compound, symmetry, method, result
In1 O6 Sc1 Zn3, R3m, GGA-PBEsol, formation energy -1.94 eV per atom
Ba2 F2 Te2 Zn1, P-4m2, PBE0, lowest optical phonon at the zone centre (negative if imaginary) 61.58 cm⁻¹